Computed values

Crystal  Symmetry  Functional  Result
RuCdF₆  R3̄  r²SCAN  ab-plane hole mass 8.1 mₑ; hole mass parallel to the c-axis 14 mₑ
Ba₂SeCl₂  P3̄m1  r2SCAN+rVV10  ab-plane hole mass 5.1 mₑ; hole mass parallel to the c-axis 13 mₑ
Ti₃MgLa₂Ca₂O₁₂  P1  r²SCAN  hole effective mass at 3° from the b axis 1.7 mₑ; hole effective mass at 5° from the normal to the bc plane 4.7 mₑ; hole effective mass at 4° from the normal to the ab plane 6.5 mₑ
Li2CuTaS4  Pmn21  r²SCAN  hole mass parallel to the c-axis 4.6 mₑ; mh* along a 5.7 mₑ; m*h,b 14 mₑ
Ir₆Ba₇O₁₉  C2/m  r²SCAN  m*h,b 2.2 mₑ; hole mass parallel to the c-axis 4.8 mₑ
Nd₅LiSe₈  I4̄  r2SCAN+rVV10  ab-plane hole mass 0.66 mₑ; hole mass parallel to the c-axis 3.2 mₑ
C₆H₄O₂N₂  P1̄  r2SCAN+rVV10  hole mass mh at 14 degrees from [110] 6.6 mₑ; hole effective mass at 16° from the normal to the ab plane 14 mₑ; hole mass mh at 10 degrees from [11̄0] 38 mₑ
Ra2PI  R-3m  r2SCAN+rVV10  ab-plane hole mass 4.6 mₑ; hole mass parallel to the c-axis 22 mₑ
GaNiFrF₆  Imma  r2SCAN+U  mh* along a 1.8 mₑ
YBaF₅  P2₁/m  r²SCAN  m*h,b 1.6 mₑ; hole effective mass along [101̄] 5.8 mₑ
RbK(N3)2  I422  r²SCAN  ab-plane hole mass 1.6 mₑ; hole mass parallel to the c-axis 16 mₑ
K₃TbSi₃O₁₀H₂  Pnma  r²SCAN  hole mass parallel to the c-axis 4.6 mₑ